DFT results

compound & case & theory & remark & reaction energy (from the separated reactants to the adsorbed products) [eV] \\
\hline
amorphous WO3 with 4.1 OH per nm² (a model of tungsten's native oxide) & reaction O-H* + Ru(tmm)(CO)3 → O-Ru(CO)3(tmm·H)* (Ru(tmm)(CO)3 = tricarbonyl(trimethylenemethane)ruthenium) at a full inhibitor layer of butylphosphonic acid (bound by BuPO3H2 + OH* → PC4H10O3* + H2O; 1.4 per nm²), less one molecule per cell,, 1.46 nm² cell & HSE06-D3(BJ)//r2SCAN+rVV10 & not checked against measurements; one patch of a glass that a learned potential made & -1.40 \\